DFT results

Within MACE-MPA-0+D3(BJ) (machine-learned potential), GaIn3Se2S2 (No. 160) (+2.4% equibiaxial strain in (0001)) is found to have a V/N of 28 Å³/atom. Zr2CN (No. 12) (uniaxial strain ε = -2.4% along [010]) was studied in DFT-LDA (remark: doubtful), where its total energy per atom referenced to zero strain equals 9.401 meV per atom. Within SevenNet-0 (machine-learned potential), AlCu2Ni (No. 216) is found to have a lowest zone-center optical phonon frequency (negative if imaginary) of 144.9 1/cm. Within DFT (PBEsol), filled skutterudite Ru4LaSb12 is found to have a volumetric mass density of 8.410 g/cm3, a mean distance to the closest neighbouring atom of 2.653 angstrom, a lattice constant a of 9.250 angstrom and a Sb-site bond length averaged over the 4 nearest neighbours of 2.770 angstrom. In experiments on Ru4LaSb12 (Im-3), a = 9.278 Å (filled skutterudite). L12 Ni3Fe (Pm-3m) (at 5 GPa) was studied in r2SCAN meta-GGA, where its density of states N(E) averaged over approximately EF ± 0.2 eV equals 0.589 states/eV per atom, its mean Fermi speed equals 3.838 10⁵ m/s, its spin polarization near the Fermi level equals -57.23 % and its largest single-site spin moment (m_max) equals 3.142 μ_B. Experimentally, Ni3Fe (Cu3Au type, Pm-3m) at ambient pressure has an ordered moment of 2.97 μB (for Fe, ordered, neutron diffraction). ZnSiN2 (R3m) was studied in PBE+D3, where its V/N equals 11 Å³/atom. Pt2Ni3Cu5 (C2/m) (-1.5% uniaxial strain along [100]) was studied in PET-OMat-S (machine-learned potential), where its V/N equals 12 Å³/atom. VTiSi4 (No. 38) (uniaxial strain ε = -3% along [001]) was studied in DFT (PBE), where its lattice constant a equals 3.597 angstrom, its unit-cell edge length b equals 3.514 angstrom, its lattice parameter c equals 12.87 angstrom, its volumetric mass density equals 4.313 g/cm3, its mean distance to the closest neighbouring atom equals 2.495 angstrom and its shortest center-to-vertex distance in the Si coordination polyhedron equals 2.405 angstrom.